Simulation summary

PBEsol run on metallic rhodium [Fm-3m], random substitution of rhodium by iridium, defect-to-lattice-site ratio 25.0:100 finished: density = 15.3 g/cm³, volume change from the perfect crystal with as many sites (uncertain by 0.5 points or more) = 1.2 %
PBEsol run on non-polar orthorhombic (Pbcn) HfO2 with La on 12.5% of the cation sites and compensating vacancies on 3.12% of the O sites, with the dopants clustered on neighbouring sites, Hf28La4O62 periodic cell, no epitaxial constraint, relaxed lattice (remark: not checked against measurements; the polar phase is strongly distorted) finished: energy relative to the polar Pca21 phase = 71.1 meV per formula unit
LAK on r²SCAN geometries run on a-InGaZnO (In:Ga:Zn = 2:1:2), In atom (bonded to 6 O; 3.85 Å from the defect) at interstitial H (charge +1; as a hydroxyl; nearest metals Zn at 2.5 Å, In at 2.6 Å, In at 2.7 Å, Zn at 2.9 Å and In at 3.1 Å) (remark: such values missed their lab check, which had only other elements; a learned potential made the glass) finished: quadrupole coupling C_Q of ¹¹⁵In = -196 MHz
PBEsol on rescaled r²SCAN geometries run on divanadium nitride [P-31m], V_N–B complex, most stable of the inequivalent N sites, B next to 6 V, N vacancy formation counted, B source B2H6 → H2, removed N referenced to pure N (remark: not checked against measurements) finished: solution energy (without zero-point energy) = 2.56 eV, solution energy (with zero-point energy from r2SCAN) = 2.26 eV